Computed values

intermetallic YMg₄Cu in Cmmm, #65 (geometry optimized at the r²SCAN level, axis convention c < a < b) was studied in r²SCAN+SOC, where its ρ₀λ product along a (constant mean free path approximation) equals 25.5 ×10⁻¹⁶ Ω m², its (ρ₀λ)_b, constant mean free path equals 31.6 ×10⁻¹⁶ Ω m², its c-axis ρ₀λ figure of merit in the constant-mean-free-path approximation equals 12.9 ×10⁻¹⁶ Ω m² and its ρ·λ (constant-MFP model, with ρ taken as 3/Tr σ) equals 20.3 ×10⁻¹⁶ Ω m².

C11b molybdenum disilicide was studied in PBEsol (remark: not checked against measurements), where its ρ₀λ product along a (constant mean free path approximation) equals 58.6 ×10⁻¹⁶ Ω m², its c-axis ρ₀λ figure of merit in the constant-mean-free-path approximation equals 41.1 ×10⁻¹⁶ Ω m² and its direction-averaged ρ₀λ product (constant mean free path approximation) equals 51.3 ×10⁻¹⁶ Ω m².

Within HSE06, In₃S₄ (indium sulfide) in Fd3̄m, #227 (r²SCAN geometry) is found to have a ρλ at constant λ of 23.9 ×10⁻¹⁶ Ω m².

Within r2SCAN, LiNi2Sn in Fm-3m (remark: not checked against measurements; the lattice has imaginary phonons at 295 K in one or more functionals) is found to have a ρλ at constant λ of 7.33 ×10⁻¹⁶ Ω m².

Within TASK, LaNi₂Si (lanthanum nickel silicide) in R3̄m, #166 (remark: not checked against measurements) is found to have a ρ₀λ product along a (constant mean free path approximation) of 9.33 ×10⁻¹⁶ Ω m², a c-axis ρ₀λ figure of merit in the constant-mean-free-path approximation of 30.9 ×10⁻¹⁶ Ω m² and a direction-averaged ρ₀λ product (constant mean free path approximation) of 12.2 ×10⁻¹⁶ Ω m².

shandite-type Pb₂Rh₃Se₂ (r²SCAN geometry) was studied in HSE06, where its ρ₀λ product along a (constant mean free path approximation) equals 28.8 ×10⁻¹⁶ Ω m², its c-axis ρ₀λ figure of merit in the constant-mean-free-path approximation equals 34.2 ×10⁻¹⁶ Ω m² and its ρ·λ (constant-MFP model, with ρ taken as 3/Tr σ) equals 30.4 ×10⁻¹⁶ Ω m².

V₂Al₅Ge₅ (vanadium aluminum germanide) in Cmcm, #63 (relaxed using the r2SCAN functional, a the shortest axis and b the longest) was studied in r2SCAN, where its ρ₀λ product along a (constant mean free path approximation) equals 41.1 ×10⁻¹⁶ Ω m², its (ρ₀λ)_b, constant mean free path equals 28.6 ×10⁻¹⁶ Ω m², its c-axis ρ₀λ figure of merit in the constant-mean-free-path approximation equals 23.8 ×10⁻¹⁶ Ω m² and its ρ·λ (constant-MFP model, with ρ taken as 3/Tr σ) equals 29.6 ×10⁻¹⁶ Ω m².

CrB-type tungsten monoboride was studied in PBEsol (remark: not checked against measurements), where its ρ₀λ product along a (constant mean free path approximation) equals 8.38 ×10⁻¹⁶ Ω m², its (ρ₀λ)_b, constant mean free path equals 7.38 ×10⁻¹⁶ Ω m², its c-axis ρ₀λ figure of merit in the constant-mean-free-path approximation equals 5.68 ×10⁻¹⁶ Ω m² and its direction-averaged ρ₀λ product (constant mean free path approximation) equals 6.96 ×10⁻¹⁶ Ω m².

Within LAK, TiOsGe (titanium osmium germanide) in Ima2, #46 (geometry optimized at the r²SCAN level, axis convention c < a < b) is found to have a ρ₀λ product along a (constant mean free path approximation) of 30.8 ×10⁻¹⁶ Ω m², a (ρ₀λ)_b, constant mean free path of 79.3 ×10⁻¹⁶ Ω m², a c-axis ρ₀λ figure of merit in the constant-mean-free-path approximation of 73.5 ×10⁻¹⁶ Ω m² and a ρ·λ (constant-MFP model, with ρ taken as 3/Tr σ) of 51.1 ×10⁻¹⁶ Ω m².

YRh3Si2 in Imma (r2SCAN structure, axes c < a < b) was studied in r2SCAN, where its ρ₀λ product along a (constant mean free path approximation) equals 21.2 ×10⁻¹⁶ Ω m², its (ρ₀λ)_b, constant mean free path equals 60.6 ×10⁻¹⁶ Ω m², its c-axis ρ₀λ figure of merit in the constant-mean-free-path approximation equals 61.9 ×10⁻¹⁶ Ω m² and its ρ·λ (constant-MFP model, with ρ taken as 3/Tr σ) equals 37.5 ×10⁻¹⁶ Ω m².

Within PBEsol, intermetallic La₂Pd₂Pb in P4/mbm, #127 (r²SCAN geometry) is found to have a ρ₀λ product along a (constant mean free path approximation) of 20.3 ×10⁻¹⁶ Ω m², a c-axis ρ₀λ figure of merit in the constant-mean-free-path approximation of 17.1 ×10⁻¹⁶ Ω m² and a ρ·λ (constant-MFP model, with ρ taken as 3/Tr σ) of 19.1 ×10⁻¹⁶ Ω m².

Heusler InAg₂Li in Fm3̄m, #225 (r²SCAN geometry) was studied in HSE06, where its ρλ at constant λ equals 9.48 ×10⁻¹⁶ Ω m².

Within r²SCAN+SOC, TaSiAs in P4/nmm (r2SCAN structure) is found to have a ρ₀λ product along a (constant mean free path approximation) of 38.9 ×10⁻¹⁶ Ω m², a c-axis ρ₀λ figure of merit in the constant-mean-free-path approximation of 35.7 ×10⁻¹⁶ Ω m² and a ρ·λ (constant-MFP model, with ρ taken as 3/Tr σ) of 37.8 ×10⁻¹⁶ Ω m².

intermetallic YCu in Pm3̄m, #221 (r²SCAN geometry) was studied in r²SCAN+SOC, where its ρλ at constant λ equals 11.3 ×10⁻¹⁶ Ω m².

Within HSE06, ZrGeTe in P4/nmm, #129 (r²SCAN geometry) is found to have a ρ₀λ product along a (constant mean free path approximation) of 22.6 ×10⁻¹⁶ Ω m², a c-axis ρ₀λ figure of merit in the constant-mean-free-path approximation of 170 ×10⁻¹⁶ Ω m² and a ρ·λ (constant-MFP model, with ρ taken as 3/Tr σ) of 31.8 ×10⁻¹⁶ Ω m².

Within PBEsol, intermetallic Li₂MgPb in Fm3̄m, #225 (r²SCAN geometry) is found to have a ρλ at constant λ of 17.8 ×10⁻¹⁶ Ω m².

Within HSE06, WC-type niobium nitride (r²SCAN geometry) (remark: its Fermi surface is small, so slight doping could change this greatly) is found to have a ρ₀λ product along a (constant mean free path approximation) of 197 ×10⁻¹⁶ Ω m², a c-axis ρ₀λ figure of merit in the constant-mean-free-path approximation of 367 ×10⁻¹⁶ Ω m² and a ρ·λ (constant-MFP model, with ρ taken as 3/Tr σ) of 233 ×10⁻¹⁶ Ω m².

C15 LaAl₂ was studied in RPBE (remark: not checked against measurements), where its ρλ at constant λ equals 16.3 ×10⁻¹⁶ Ω m².

Within r2SCAN, Ba₃CrN₃ (barium chromium nitride) in P6₃/m, #176 (r²SCAN geometry) (remark: the structure isn't fully relaxed) is found to have a ρ₀λ product along a (constant mean free path approximation) of 1480 ×10⁻¹⁶ Ω m², a c-axis ρ₀λ figure of merit in the constant-mean-free-path approximation of 39.9 ×10⁻¹⁶ Ω m² and a ρ·λ (constant-MFP model, with ρ taken as 3/Tr σ) of 114 ×10⁻¹⁶ Ω m².

SnNb3S6 in P6322 (r2SCAN structure) was studied in r²SCAN+SOC, where its ρ₀λ product along a (constant mean free path approximation) equals 25.8 ×10⁻¹⁶ Ω m², its c-axis ρ₀λ figure of merit in the constant-mean-free-path approximation equals 351 ×10⁻¹⁶ Ω m² and its ρ·λ (constant-MFP model, with ρ taken as 3/Tr σ) equals 37.3 ×10⁻¹⁶ Ω m².

Ba₇Al₄Ge₉ (barium aluminum germanide) in Fmm2, #42 (geometry optimized at the r²SCAN level, axis convention c < a < b) was studied in PBEsol, where its ρ₀λ product along a (constant mean free path approximation) equals 110 ×10⁻¹⁶ Ω m², its (ρ₀λ)_b, constant mean free path equals 98.7 ×10⁻¹⁶ Ω m², its c-axis ρ₀λ figure of merit in the constant-mean-free-path approximation equals 32.2 ×10⁻¹⁶ Ω m² and its ρ·λ (constant-MFP model, with ρ taken as 3/Tr σ) equals 59.6 ×10⁻¹⁶ Ω m².

Laves phase Bi₂K (r²SCAN geometry) was studied in HSE06 (remark: without dispersion, so weakly bound layers or chains may lie too far apart), where its ρλ at constant λ equals 14.5 ×10⁻¹⁶ Ω m².

Within r²SCAN+SOC, intermetallic Sr₂Au₆Zn₃ in R3̄c, #167 (r²SCAN geometry) is found to have a ρ₀λ product along a (constant mean free path approximation) of 19.5 ×10⁻¹⁶ Ω m², a c-axis ρ₀λ figure of merit in the constant-mean-free-path approximation of 20.1 ×10⁻¹⁶ Ω m² and a ρ·λ (constant-MFP model, with ρ taken as 3/Tr σ) of 19.7 ×10⁻¹⁶ Ω m².

Within LAK, K₂Ni₁₂As₇ (potassium nickel arsenide) in P6̄, #174 (r²SCAN geometry) is found to have a ρ₀λ product along a (constant mean free path approximation) of 42.0 ×10⁻¹⁶ Ω m², a c-axis ρ₀λ figure of merit in the constant-mean-free-path approximation of 10.3 ×10⁻¹⁶ Ω m² and a ρ·λ (constant-MFP model, with ρ taken as 3/Tr σ) of 20.8 ×10⁻¹⁶ Ω m².

ZrCu4Ag in F-43m (r2SCAN structure) was studied in r2SCAN, where its ρλ at constant λ equals 11.6 ×10⁻¹⁶ Ω m².

Ca₅Pd₆Ge₆ (calcium palladium germanide) in Im3̄m, #229 (r²SCAN geometry) was studied in r2SCAN, where its ρλ at constant λ equals 21.2 ×10⁻¹⁶ Ω m².

niccolite (nickel arsenide) (r²SCAN geometry) was studied in r²SCAN+SOC (remark: the lattice has imaginary phonons at 295 K in one or more functionals), where its ρ₀λ product along a (constant mean free path approximation) equals 8.91 ×10⁻¹⁶ Ω m², its c-axis ρ₀λ figure of merit in the constant-mean-free-path approximation equals 7.89 ×10⁻¹⁶ Ω m² and its ρ·λ (constant-MFP model, with ρ taken as 3/Tr σ) equals 8.54 ×10⁻¹⁶ Ω m².

Within r²SCAN+SOC, LuNi2Si2 in I4/mmm (r2SCAN structure) is found to have a ρ₀λ product along a (constant mean free path approximation) of 11.6 ×10⁻¹⁶ Ω m², a c-axis ρ₀λ figure of merit in the constant-mean-free-path approximation of 7.46 ×10⁻¹⁶ Ω m² and a ρ·λ (constant-MFP model, with ρ taken as 3/Tr σ) of 9.77 ×10⁻¹⁶ Ω m².

Within LAK, ZrTiAs (zirconium titanium arsenide) in I4/mmm, #139 (r²SCAN geometry) is found to have a ρ₀λ product along a (constant mean free path approximation) of 13.3 ×10⁻¹⁶ Ω m², a c-axis ρ₀λ figure of merit in the constant-mean-free-path approximation of 55.9 ×10⁻¹⁶ Ω m² and a ρ·λ (constant-MFP model, with ρ taken as 3/Tr σ) of 17.8 ×10⁻¹⁶ Ω m².

Within r2SCAN, Ag₂BiO₃ (silver bismuth oxide) in Pnna, #52 (relaxed using the r2SCAN functional, a the shortest axis and c the longest) (remark: its Fermi surface is small, so slight doping could change this greatly) is found to have a ρ₀λ product along a (constant mean free path approximation) of 322 ×10⁻¹⁶ Ω m², a (ρ₀λ)_b, constant mean free path of 95.0 ×10⁻¹⁶ Ω m², a c-axis ρ₀λ figure of merit in the constant-mean-free-path approximation of 356 ×10⁻¹⁶ Ω m² and a ρ·λ (constant-MFP model, with ρ taken as 3/Tr σ) of 183 ×10⁻¹⁶ Ω m².

Heusler AlNbNi₂ (r²SCAN geometry) was studied in r²SCAN+SOC (remark: the lattice has imaginary phonons at 295 K in one or more functionals), where its ρλ at constant λ equals 12.6 ×10⁻¹⁶ Ω m².

Within PBEsol, CsRu2As2 in I4/mmm (r2SCAN structure) is found to have a ρ₀λ product along a (constant mean free path approximation) of 16.1 ×10⁻¹⁶ Ω m², a c-axis ρ₀λ figure of merit in the constant-mean-free-path approximation of 61.6 ×10⁻¹⁶ Ω m² and a ρ·λ (constant-MFP model, with ρ taken as 3/Tr σ) of 21.3 ×10⁻¹⁶ Ω m².